Computed values

crystal, symmetry, system, method, result
GeSi3, P3m1, -2% biaxial strain parallel to (10-10), LDA, lowest ω_opt(Γ) (< 0 if imaginary) 71.08 cm-1
fluorite-type Sn2Pt, -, -, PBE, lowest ω_opt(Γ) (< 0 if imaginary) 121.3 cm-1
Ti2KCP, P4mm, -0.75% biaxial strain parallel to (110), PBEsol, lowest ω_opt(Γ) (< 0 if imaginary) 86.14 cm-1
W2CoGe3Si3, I4mm, -, PET-OMat-S (machine-learned potential), lowest ω_opt(Γ) (< 0 if imaginary) 59.60 cm-1
Sn6C5Ge, R3, -, PET-MAD-S 1.6 (machine-learned potential), lowest ω_opt(Γ) (< 0 if imaginary) 82.13 cm-1
AgCrS2 (silver chromium disulfide), R3m, -, PBE, lowest ω_opt(Γ) (< 0 if imaginary) 30.23 cm-1
ZrS2 (zirconium(IV) sulfide), -, "two-dimensional (2D) nanosheet, +1.5% uniaxial strain along the shortest lattice vector", WC, lowest ω_opt(Γ) (< 0 if imaginary) 153.6 cm-1
Ta3Zr3C4, P3m1, -, PET-OMat-S (machine-learned potential), lowest ω_opt(Γ) (< 0 if imaginary) -45.92 cm-1
L12 Cu3Pd, -, -, r2SCAN+rVV10, lowest ω_opt(Γ) (< 0 if imaginary) 151.9 cm-1
C (carbon), Fmmm, -1% [100] uniaxial strain, GFN1-xTB (tight binding), lowest ω_opt(Γ) (< 0 if imaginary) 759.5 cm-1
LiNbO3-type magnesium metatitanate, R3c, -, SevenNet-0+D3(BJ) (machine-learned potential), lowest ω_opt(Γ) (< 0 if imaginary) 221.6 cm-1
Al4Te2SeS, P3m1, -, PBE+D3(BJ), lowest ω_opt(Γ) (< 0 if imaginary) 23.11 cm-1
AlGaIn4As6, Cm, -, PET-MAD-S 1.6 (machine-learned potential), lowest ω_opt(Γ) (< 0 if imaginary) 45.39 cm-1
YAu2Tl, Fm-3m, at 1 GPa, PET-OMat-S (machine-learned potential), lowest ω_opt(Γ) (< 0 if imaginary) 59.75 cm-1
AlGa2N3, P3m1, "under uniaxial strain of +3% in the [11-20] direction, other dimensions fixed", LDA, "lowest ω_opt(Γ) (< 0 if imaginary) 124.8 cm-1; relative permittivity ε_r (electronic contribution, averaged over directions) 5.388; n_∞ (orientational average) 2.321"
TiAl2BaO6, P4/mmm, -, SevenNet-l3i5 (machine-learned potential), lowest ω_opt(Γ) (< 0 if imaginary) -377.0 cm-1
CuLiO2, C2/m, at 2.5 GPa, optB88-vdW, lowest ω_opt(Γ) (< 0 if imaginary) 189.5 cm-1
wurtzite InSb, P63mc, -1.6% biaxial strain in the (0001) plane, MACE-MPA-0+D3(BJ) (machine-learned potential), lowest ω_opt(Γ) (< 0 if imaginary) 30.36 cm-1
La4FeRu3Si4, I-42m, -, PBEsol, lowest ω_opt(Γ) (< 0 if imaginary) 86.05 cm-1
beta-tin Si, I41/amd, +3% uniaxial strain along [110], MACE-MPA-0 (machine-learned potential), lowest ω_opt(Γ) (< 0 if imaginary) 135.0 cm-1
fluorite-type nickel disilicide, -, "(001) in-plane biaxial strain of +3%, no out-of-plane cell relaxation", PET-MAD-S 1.6 (machine-learned potential), lowest ω_opt(Γ) (< 0 if imaginary) 273.5 cm-1
wurtzite boron monophosphide, -, -, LDA, lowest ω_opt(Γ) (< 0 if imaginary) 213.4 cm-1
TiHfS4, P2/m, [010]–[001] shear strain: +2.25%, rev-vdW-DF2, lowest ω_opt(Γ) (< 0 if imaginary) -85.52 cm-1
sulvanite Cu3NbSe4, P-43m, -, PBEsol, "lowest ω_opt(Γ) (< 0 if imaginary) 73.11 cm-1; relative permittivity ε_r (electronic contribution, averaged over directions) 7.819; n_∞ (orientational average) 2.796; optical birefringence (extraordinary minus ordinary) 0.000"